Computed values

## K3NaCrCl6 (R-3m), 8 GPa
PBEsol results
DOS near EF (about ±0.4 eV): 0.198 states/eV per atom
spin polarization near the Fermi level: 99.97 %
maximum site-projected spin moment: 3.553 μ_B